formula  symmetry  functional  result
ZrSi2O6  P-31m  rigid-ion Morse (force field)  elastic constant C44 178.9 GPa; Poisson's ratio (Hill average) 0.281; longitudinal speed of sound in a polycrystal 10.15 km/s; transverse speed of sound in a polycrystal 5.601 km/s; elastic Debye temperature 870.8 K
Pd4CuIn  P3m1  SevenNet-0 (machine-learned potential)  elastic constant C44 42.82 GPa; Poisson's ratio (Hill average) 0.374; longitudinal speed of sound in a polycrystal 4.119 km/s; transverse speed of sound in a polycrystal 1.845 km/s; elastic Debye temperature 246.6 K
Si3Ge2Sn  P3m1  PET-OMat-S (machine-learned potential)  elastic constant C44 36.81 GPa; Poisson's ratio (Hill average) 0.228; Vickers hardness (empirical estimate) 6.205 GPa; longitudinal speed of sound in a polycrystal 5.373 km/s; transverse speed of sound in a polycrystal 3.188 km/s; elastic Debye temperature 365.2 K
Hf3ZrO2S2  P3m1  MACE-MPA-0 (machine-learned potential)  elastic constant C44 73.80 GPa; Poisson's ratio (Hill average) 0.353; longitudinal speed of sound in a polycrystal 5.093 km/s; transverse speed of sound in a polycrystal 2.429 km/s; elastic Debye temperature 329.5 K
YZrP2  P4/mmm  MACE-MPA-0 (machine-learned potential)  elastic constant C44 59.06 GPa; Poisson's ratio (Hill average) 0.217; longitudinal speed of sound in a polycrystal 6.567 km/s; transverse speed of sound in a polycrystal 3.948 km/s; elastic Debye temperature 476.0 K
Mo2RhNi  I4/mmm  PET-OMat-S (machine-learned potential)  elastic constant C44 142.7 GPa; Poisson's ratio (Hill average) 0.317; longitudinal speed of sound in a polycrystal 5.985 km/s; transverse speed of sound in a polycrystal 3.098 km/s; elastic Debye temperature 428.8 K
Ca2CdTeO6  R3  SevenNet-l3i5+D3(BJ) (machine-learned potential)  elastic constant C44 38.11 GPa; Poisson's ratio (Hill average) 0.335; longitudinal speed of sound in a polycrystal 5.657 km/s; transverse speed of sound in a polycrystal 2.816 km/s; elastic Debye temperature 395.8 K
CoNiZn2  P4/mmm  DFT-HSE06  elastic constant C44 101.9 GPa; largest spin moment on one atom 1.882 μB
SrPdP  P-6m2  MACE-MPA-0 (machine-learned potential)  elastic constant C44 32.07 GPa; Poisson's ratio (Hill average) 0.302; longitudinal speed of sound in a polycrystal 4.660 km/s; transverse speed of sound in a polycrystal 2.481 km/s; elastic Debye temperature 293.7 K
K4SSe  P4/mmm  PET-MAD-S 1.6 (machine-learned potential)  elastic constant C44 7.90 GPa; Poisson's ratio (Hill average) 0.293; longitudinal speed of sound in a polycrystal 3.846 km/s; transverse speed of sound in a polycrystal 2.080 km/s; elastic Debye temperature 210.4 K
Pd7Ni  Fm-3m  DFT-PBEsol  elastic constant C44 92.63 GPa; largest spin moment on one atom 0.977 μB; Poisson's ratio (Hill average) 0.354; longitudinal speed of sound in a polycrystal 4.964 km/s; transverse speed of sound in a polycrystal 2.357 km/s; elastic Debye temperature 326.4 K
Ba2SrTiSn2O9  P-3m1  SevenNet-l3i5 (machine-learned potential)  elastic constant C44 90.16 GPa; highest zone-centre vibration of the computed cell 734.2 cm⁻¹; Poisson's ratio (Hill average) 0.245; longitudinal speed of sound in a polycrystal 6.556 km/s; transverse speed of sound in a polycrystal 3.812 km/s; elastic Debye temperature 524.0 K
Sr2H2BrI  P4mm  PET-MAD-S 1.6+D3(BJ) (machine-learned potential)  elastic constant C44 22.59 GPa; Poisson's ratio (Hill average) 0.228; longitudinal speed of sound in a polycrystal 3.553 km/s; transverse speed of sound in a polycrystal 2.111 km/s; elastic Debye temperature 242.8 K
CuIn3P2S2  P-4m2  PET-OMat-S (machine-learned potential)  elastic constant C44 38.02 GPa; Poisson's ratio (Hill average) 0.300; longitudinal speed of sound in a polycrystal 4.615 km/s; transverse speed of sound in a polycrystal 2.467 km/s; elastic Debye temperature 284.4 K
PdRh2  I4/mmm  PET-OMat-S (machine-learned potential)  elastic constant C44 119.2 GPa; Poisson's ratio (Hill average) 0.298; longitudinal speed of sound in a polycrystal 5.348 km/s; transverse speed of sound in a polycrystal 2.870 km/s; elastic Debye temperature 391.6 K
Ag2CuAsS4  I-42m  DFT-PBEsol  elastic constant C44 28.18 GPa; Poisson's ratio (Hill average) 0.365; longitudinal speed of sound in a polycrystal 4.498 km/s; transverse speed of sound in a polycrystal 2.075 km/s; elastic Debye temperature 255.1 K
Mg2Al2S3Te2  P-3m1  MACE-MPA-0+D3(BJ) (machine-learned potential)  elastic constant C44 10.67 GPa; Poisson's ratio (Hill average) 0.294
HfTeH2  R3m  DFT (LDA)  elastic constant C44 47.71 GPa; Poisson's ratio (Hill average) 0.237; longitudinal speed of sound in a polycrystal 4.527 km/s; transverse speed of sound in a polycrystal 2.657 km/s; elastic Debye temperature 371.7 K
MgScPdNi  F-43m  HISS  elastic constant C44 43.88 GPa; Poisson's ratio (Hill average) 0.362; longitudinal speed of sound in a polycrystal 4.937 km/s; transverse speed of sound in a polycrystal 2.293 km/s; elastic Debye temperature 305.6 K
Na3GaI4  I4/mmm  PET-OMat-S (machine-learned potential)  elastic constant C44 6.22 GPa; Poisson's ratio (Hill average) 0.275; longitudinal speed of sound in a polycrystal 2.668 km/s; transverse speed of sound in a polycrystal 1.487 km/s; elastic Debye temperature 150.0 K
KH4WNS4  I-4  PET-MAD-S 1.6+D3(BJ) (machine-learned potential)  elastic constant C44 4.24 GPa; Poisson's ratio (Hill average) 0.346
BaPtPb3  I4mm  MACE-MPA-0 (machine-learned potential)  elastic constant C44 9.54 GPa; Poisson's ratio (Hill average) 0.364; longitudinal speed of sound in a polycrystal 2.328 km/s; transverse speed of sound in a polycrystal 1.076 km/s; elastic Debye temperature 114.8 K
BeCu2GeSe4  I-42m  PET-OMat-S (machine-learned potential)  elastic constant C44 42.61 GPa; Poisson's ratio (Hill average) 0.289; longitudinal speed of sound in a polycrystal 4.487 km/s; transverse speed of sound in a polycrystal 2.443 km/s; elastic Debye temperature 294.7 K
Cu3Au-type TiZn3  -  DFT-PBEsol  elastic constant C44 87.34 GPa; Poisson's ratio (Hill average) 0.309; longitudinal speed of sound in a polycrystal 5.117 km/s; transverse speed of sound in a polycrystal 2.688 km/s; elastic Debye temperature 369.3 K